When manganese cluster containing 3 atoms, supported on titanium(0001) (lowest form found, unreacted with the surface) is calculated with PBEsol (remark: the same calculation in r2SCAN+rVV10 missed its lab check; includes a change of the slab's own moment; rests on an intact structure that is metastable against reacting with the surface; the program warned about an electronic state; the slab's magnetism may be an artefact; its magnetic state differs between methods), the binding energy per atom relative to isolated adatoms (positive = bound) is 0.27 eV and the E_(N−1) + E_1 − E_N (adsorbed clusters and isolated adatom) is 0.60 eV.
When the Sb_5 cluster supported on bare rutile TiO₂(110) (lowest form found, unreacted with the surface) is calculated with rev-vdW-DF2 (remark: the same calculation in r2SCAN+rVV10 missed its lab check; depends on the slab's thickness), the binding energy per atom relative to isolated adatoms (positive = bound) is 1.07 eV, the E_(N−1) + E_1 − E_N (adsorbed clusters and isolated adatom) is 1.24 eV, the mean adsorption energy per atom relative to free atoms (positive = exothermic) is 2.64 eV and the energy cost of dividing into two surface-bound clusters with 3 and 2 atoms is 1.35 eV.
We ran r2SCAN+rVV10 on Sn_2 on Ru(0001) with every fcc hollow filled by H (lowest form found, unreacted with the surface) (remark: this method missed its lab check; includes the adatoms' reaction with the surface's H) and found that its binding energy per atom relative to isolated adatoms (positive = bound) is 0.05 eV and its E_(N−1) + E_1 − E_N (adsorbed clusters and isolated adatom) is 0.09 eV.
We ran r2SCAN+rVV10 on a supported In_5 cluster on a single layer of MoSe₂ (lowest form found, unreacted with the surface) (remark: this method missed its lab check; a larger cell may hold a lower, longer shape; the program warned about an electronic state) and found that its binding energy per atom relative to isolated adatoms (positive = bound) is 0.56 eV, its E_(N−1) + E_1 − E_N (adsorbed clusters and isolated adatom) is 0.64 eV, its mean adsorption energy per atom relative to free atoms (positive = exothermic) is 1.78 eV and its energy cost of dividing into two surface-bound clusters with 3 and 2 atoms is 1.56 eV.
When the Bi_3 cluster on a 1T-SnS₂ monolayer (lowest form found, unreacted with the surface) is calculated with rev-vdW-DF2 (remark: the same calculation in r2SCAN+rVV10 missed its lab check; the intact adatom is only metastable), the binding energy per atom relative to isolated adatoms (positive = bound) is 0.85 eV and the E_(N−1) + E_1 − E_N (adsorbed clusters and isolated adatom) is 1.59 eV.
When a supported Sb_6 cluster on a single layer of MoTe₂ (lowest form found, unreacted with the surface) is calculated with HSE06+D3(BJ)//r2SCAN+rVV10 (remark: the same calculation in r2SCAN+rVV10 missed its lab check), the binding energy per atom relative to isolated adatoms (positive = bound) is 1.89 eV, the mean adsorption energy per atom relative to free atoms (positive = exothermic) is 2.58 eV and the energy cost of dividing into two surface-bound clusters with 4 and 2 atoms is 1.55 eV.
We ran rev-vdW-DF2 on a 2-atom Nb cluster on bare AlN(10-10) (lowest form found, unreacted with the surface) (remark: the same calculation in r2SCAN+rVV10 missed its lab check) and found that its binding energy per atom relative to isolated adatoms (positive = bound) is 0.69 eV, its E_(N−1) + E_1 − E_N (adsorbed clusters and isolated adatom) is 1.39 eV and its excess energy per atom relative to the bulk metal is 2.47 eV.
When a cluster of 2 zinc atoms on a (0001)-oriented 4H-SiC substrate passivated with one H per uppermost Si atom (lowest form found, unreacted with the surface) is calculated with rev-vdW-DF2 (remark: the same calculation in r2SCAN+rVV10 missed its lab check), the binding energy per atom relative to isolated adatoms (positive = bound) is 0.02 eV, the E_(N−1) + E_1 − E_N (adsorbed clusters and isolated adatom) is 0.05 eV, the excess energy per atom relative to the bulk metal is 0.99 eV and the mean adsorption energy per atom relative to free atoms (positive = exothermic) is 0.12 eV.